Simulation summary

HSE06 run on As₂CCsK [Cm], superlattice with a 3 + 3 repeat (remark: doubtful) finished: electron effective mass = 1.24 electron masses
r²SCAN run on Ag₂GaInZn₂ [Pm] finished: formation energy = 0.06 eV per atom
TASK run on FeMnP₄W₂ [P-3m1], superlattice with a 1 + 1 repeat finished: magnetic moment = 0.50 μB per atom
PBEsol run on Ca₆OSn₂ [P-3m1] finished: formation energy = -1.13 eV per atom
MACE-MPA-0 (machine-learned potential) run on CoMn₆Ni [P-6m2], superlattice with a 1 + 1 repeat finished: shear modulus (Hill average) = 80.22 GPa, Young's modulus (Hill average) = 209.9 GPa, elastic constant C11 = 298.7 GPa, elastic constant C12 = 152.4 GPa, elastic constant C13 = 86.05 GPa, elastic constant C33 = 396.5 GPa
PBEsol+DMFT run on Al₂Ni₂Ti [R3m] finished: largest lasting moment of a d shell in the paramagnet = 0.184 μB, largest instantaneous moment of a d shell = 1.663 μB, mass enhancement of the quasiparticles = 1.222
SevenNet-0 (machine-learned potential) run on A15 Nb₃Sb finished: formation energy = -0.23 eV per atom
PET-OMat-S (machine-learned potential) run on HfInZr₆ [P-6m2] finished: volume = 23.0 Å³ per atom
PBEsol run on KO₃Zr [C2/m] finished: formation energy = -2.57 eV per atom
LDA run on AgAuPd₄Sn₂ [P4/mmm], superlattice with a 1 + 1 repeat (remark: doubtful: it includes the strain energy of another functional's geometry) finished: formation energy = -0.38 eV per atom
r²SCAN run on AgBa₂IrS₄ [Amm2], superlattice with a 2 + 2 repeat finished: volume = 26.0 Å³ per atom
HSEsol run on AlAsPTl [Pmm2] finished: calculated band gap = 0.68 eV
LDA run on CoIrMoW [P4/mmm], superlattice with a 2 + 2 repeat finished: calculated band gap = 0.00 eV
r²SCAN run on As₅Sb [Cm] (remark: doubtful: it includes the strain energy of another functional's geometry) finished: formation energy = 0.03 eV per atom
PBEsol run on IrMg₂RuZn₂ [Amm2], superlattice with a 1 + 1 repeat finished: volume = 14.5 Å³ per atom
HSE06 run on Cu₂GeSTe₂ [Imm2] finished: calculated band gap = 0.00 eV
r²SCAN run on LaScAl4 [F-43m], 1 + 1 superlattice finished: elastic Debye temperature = 407.9 K
sX-LDA run on AgAu [Pm-3m], superlattice with a 1 + 1 repeat finished: volume = 17.4 Å³ per atom
MACE-MPA-0+D3(BJ) (machine-learned potential) run on Hg₃SSeTe₂Zn [P3m1], superlattice with a 2 + 2 repeat finished: formation energy = -0.22 eV per atom
rVV10 run on At₂Sn, 2D sheet, double layer, interlayer rotation 180°, At at the Sn top site finished: ionization energy = 5.53 eV
LDA run on In2SeS [P4/mmm], 3 + 3 superlattice finished: density of states within about 0.4 eV of the Fermi level = 0.463 states/eV per atom
r²SCAN run on Ta3Pt [Pm-3n] finished: formation energy = -0.46 eV per atom
RPA@r2SCAN run on CoNiSi₃Ta [R3m] finished: formation energy = -0.33 eV per atom
HSE06 run on GeSi3 [I-42d] finished: lattice constant a = 5.487 Å, lattice constant c = 10.98 Å, density = 3.154 g/cm³, mean distance to the nearest neighbour = 2.365 Å, mean distance from Ge to its 4 nearest neighbours = 2.400 Å